Calculated properties

1. TaPt4Zn3 intermetallic in #123, Ga replacing Zn (GaZn) (site 2 of 2), 8.33% Ga: MS-B86bl density of states within about 0.4 eV of the Fermi energy 0.332 states/eV per atom
2. Hf5Nb3CN7 in #6, neutral Nb-site vacancy (VNb) (site 3 of 3), 32-atom cell: DFT (LDA) density of states within about 0.4 eV of the Fermi energy 0.286 states/eV per atom
3. Hf3PdNiSi3 (hafnium palladium nickel silicide) in #38, neutral Hf-site vacancy (VHf) (next to 6 Hf, 4 Ni and 5 Si), 48-atom cell: DFT-HSE06 density of states within about 0.4 eV of the Fermi energy 0.314 states/eV per atom
4. Sc2CrC2 in C2/m, Co substituting for Cr, 1 in 6: DFT (LDA) density of states within about 0.4 eV of the Fermi energy 0.614 states/eV per atom
5. Ta2Ni5 intermetallic in #72: DFT (LDA) density of states within about 0.4 eV of the Fermi energy 0.849 states/eV per atom
6. Zr2MoWSi2 (zirconium molybdenum tungsten silicide) in #12: DFT-r2SCAN density of states within about 0.4 eV of the Fermi energy 0.453 states/eV per atom, mixing energy relative to ZrMoSi and ZrWSi in the I4/mmm structure 0.876 meV/atom
7. HfZr2Ga2 intermetallic in #127, Sn replacing Ga (SnGa), 1 in 12: DFT-r2SCAN density of states within about 0.4 eV of the Fermi energy 0.933 states/eV per atom
8. LaRh2P2 (lanthanum rhodium phosphide) in #154, neutral interstitial H atom (H_i), 30-atom cell: DFT-r2SCAN density of states within about 0.4 eV of the Fermi energy 0.479 states/eV per atom
9. TaW2Mo3C3 (tantalum tungsten molybdenum carbide) in #8: WC density of states within about 0.4 eV of the Fermi energy 0.457 states/eV per atom
10. TaSi2 (tantalum silicide) in #151, Pd replacing Ta (PdTa), 1 in 9: optB88-vdW density of states within about 0.4 eV of the Fermi energy 0.305 states/eV per atom
11. ZrTi2Te6 (zirconium titanium telluride) in #162: HSE12s density of states within about 0.4 eV of the Fermi energy 0.244 states/eV per atom
12. MgNb2C in Cm: r²SCAN+SOC (remark: doubtful: the average over energy may be far from the value at the Fermi level itself, and can even change the other way) density of states within about 0.4 eV of the Fermi energy 0.549 states/eV per atom
13. CrZn8 intermetallic in #139: DFT (LDA) density of states within about 0.4 eV of the Fermi energy 0.342 states/eV per atom, spin polarisation near the Fermi level 2.01 %, maximum local spin moment 3.053 μ_B
14. Ti5NbCN5 in P3m1, neutral C-on-N antisite (site 1 of 5), 48-atom cell: vdW-DF3-opt2 (remark: doubtful: the k-mesh, or the interpolation on it, may be too coarse) density of states within about 0.4 eV of the Fermi energy 0.371 states/eV per atom
15. Sc2In4Te5S3 in #6: r²SCAN+D3(BJ) density of states within about 0.4 eV of the Fermi energy 0.290 states/eV per atom
16. Hf3C2Si in #194, Nb replacing Hf (NbHf) (3-fold site), 1 in 18: MS0 density of states within about 0.4 eV of the Fermi energy 0.266 states/eV per atom